Computed values

At the r²SCAN+U and HSE06 level, CuFeV4O12 (space group C2, no. 5) shows a maximum polar LO phonon wavenumber of 982 cm-1. According to r²SCAN+U and HSE06, AlMoO3 (space group P21/m, no. 11) has a maximum polar LO phonon wavenumber of 915 cm-1. According to r²SCAN, SrCaSn (space group Pnma) has a maximum polar LO phonon wavenumber of 192 cm-1. At the r²SCAN level, ScOF (scandium oxyfluoride) (space group P21/c, no. 14) shows a maximum polar LO phonon wavenumber of 794 cm-1. At the r²SCAN level, MgZn2F6 (space group P42/mnm) shows a maximum polar LO phonon wavenumber of 554 cm-1. At the r²SCAN level, LaBN2 (space group P-1, no. 2) shows a maximum polar LO phonon wavenumber of 1277 cm-1. According to r²SCAN+U and HSE06, Mg3Ni3PtO8 (space group R-3m) has a maximum polar LO phonon wavenumber of 668 cm-1. At the r²SCAN and r²SCAN+rVV10 level, Zn2TeSe (space group I-42d, no. 122) shows a maximum polar LO phonon wavenumber of 235 cm-1. At the r²SCAN level, Rb2PtH6 (space group Fm-3m, no. 225) shows a maximum polar LO phonon wavenumber of 1794 cm-1. According to r²SCAN and r²SCAN+rVV10, Cs2HgPdCl6 (space group I4/mmm) has a maximum polar LO phonon wavenumber of 339 cm-1. According to r²SCAN, Mg3Si9B36C (space group R3m) has a maximum polar LO phonon wavenumber of 1092 cm-1. According to r²SCAN, MgZnO2 (space group P3m1, no. 156) has a maximum polar LO phonon wavenumber of 737 cm-1. At the r²SCAN level, HgAs2O6 (space group P-31m, no. 162) shows a maximum polar LO phonon wavenumber of 751 cm-1. According to r²SCAN and PBEsol+U, marcasite-type nickel diselenide has a maximum polar LO phonon wavenumber of 207 cm-1. At the r²SCAN+U and HSE06 level, Ba2W3O10 (space group C2/m, no. 12) shows a maximum polar LO phonon wavenumber of 900 cm-1. At the r²SCAN level, chalcopyrite GaAlAs2 shows a maximum polar LO phonon wavenumber of 377 cm-1.